Calculated properties

Formula; System; Theory; Remark; Result
interstitial H near the HfSiO4/Si(001) interface; 0.2 Å into the amorphous HfSiO4 from interface 2, the lower (001) face of Si against HfSiO4, bonded to 2 Si at charge +1, bonded to 1 Si at charge -1; r2SCAN meta-GGA; "one site in one model; the same calculation in HSE06 missed its lab check"; "transition level above valence band of Si (+1/0) 0.19 eV; transition level above valence band of Si (0/-1) 0.48 eV"
interstitial Si near the interface of SiO2 on Si(001) (model 3); d = 2.3 Å into a-SiO2 (interface 1), coordination 2 O + 2 Si for charge +2 and 3 Si for charge -2; r2SCAN meta-GGA; "one site in one model; one charge is only metastable; includes a wider rearrangement of the stack; the defect moves or rebonds away from this site; its depth differs with its charge; the same calculation in HSE06 missed its lab check"; transition level above valence band of Si (+2/+1) -0.15 eV
V_Si near the Si2N2O/Si(001) interface; 7.8 Å deep on the Si side of interface 1, 4 Si bonds at the site; TASK; "one site in one model; a nearby site is lower; a lower state of another sort isn't counted; the same calculation in HSE06 missed its lab check"; "transition level above valence band of Si (0/-1) 0.60 eV; transition level above valence band of Si (-1/-2) 0.87 eV"